{"formula": "zinc-blende GaP", "sg": "F-43m", "case": "Ga-on-P antisite defect, charge +1, spin 3/2, about Td symmetry, nucleus: P with 4 Ga at 2.34 to 2.37 Å, 3.88 Å from the atom with the most spin, mean of 12 alike", "xc": "HSE", "remark": "the ground state is unsure; the isotropic part lacks core polarization", "³¹P Fermi contact hyperfine constant [MHz]": 16.5, "anisotropic part of the ³¹P hyperfine tensor, (A∥ − a_iso)/2 [MHz]": 7.07}